underdense amorphous InGaZnO4 of density 5.24 g/cm³, O atom (neighbours Ga at 1.82 Å (which has 4 O), Zn at 2.01 Å (4 O), Zn at 2.01 Å (4 O), Zn at 2.09 Å (4 O)), non-defective cell, melt-quench realization 4, spectrum broadened by 1 eV, photon energies calibrated using the experimental ZnO peak by r²SCAN with a full core hole (remark: not checked against measurements; a learned potential made the glass) -> O K-edge XANES peak cross-section (only peak) 1.39 Mb